{"compound": "non-crystalline In–Ga–Zn oxide with [In]:[Ga]:[Zn] = 1:2:1", "system": "O atom (bonded to 1 In and 2 Ga; 2.71 Å from the defect) at an O vacancy (charge +2; the missing O was bonded to 1 In and 2 Ga; nearest metals Ga at 2.0 Å, In at 2.4 Å, Ga at 3.0 Å, Ga at 3.1 Å and Ga at 3.2 Å)", "method": "r2SCAN", "remark": "such values missed their lab check; a learned potential made the glass", "¹⁷O C_Q [MHz]": 5.10, "EFG asymmetry parameter η": 0.58}